First-principles data

| Formula | Symmetry | Method | Cell volume per atom [Å³ per atom] |
|---|---|---|---|
| LaTc2Ge2 | C2/m | r2SCAN | 19 |
| Ca₃VO₆ | Cmc2₁ | r2SCAN | 14 |